Computed values

Crystal; Symmetry; Case; Theory; Remark; Enthalpy of formation [eV per atom]
V₂O₅; P2₁/c; atomically thin sheet, 1L nanosheet; DFT (LDA); doubtful: it includes the strain energy of another functional's geometry; -2.4
NbTi₂Si₂; P4/mbm; -; revTPSS; doubtful: it includes the strain energy of another functional's geometry; -0.9
AuCaSr₂; Pnma; -; PET-OMAD-S (machine-learned potential); -; -0.4
Ge5Si2C9; Pm; -; vdW-DF; doubtful: it includes the strain energy of another functional's geometry; 0.8
SnInZn; F-43m; -; SCAN+rVV10; doubtful: it includes the strain energy of another functional's geometry; 0.0
In₂Sc₃Y₂N₇; I4mm; -; PET-MAD-S 1.6 (machine-learned potential); -; -1.5
TiCu2Ni3; Imm2; -; OFR2; -; -0.1
PtTi₅; Cmmm; -; DFT (r2SCAN); -; -0.4
Os₂Ba₆N₆O; R-3; -; DFT-PBEsol; -; -0.9
RbSb2; C2/m; -; DFT-PBEsol; -; -0.3
Sr4PbS5; I4/mmm; -; optB86b-vdW; doubtful: it includes the strain energy of another functional's geometry; -2.0
ordered Sc₄Se₁.₅S₁.₅; C2/m; -; SG4; doubtful: it includes the strain energy of another functional's geometry; -1.5
CoMn₄Ti₅; P4/mmm; -; DFT (r2SCAN); doubtful; -0.2
ordered Hf₂.₅Ti₀.₅Rh₂; P4/mmm; -; r2SCAN+SOC; doubtful: it includes the strain energy of another functional's geometry; -0.7
Cd₂Sn₃S₅; C2/m; -; DFT-PBEsol; -; -0.5
ZnMg₃Hg₂SSe₅; Cm; -; PET-OMAD-S (machine-learned potential); -; -0.8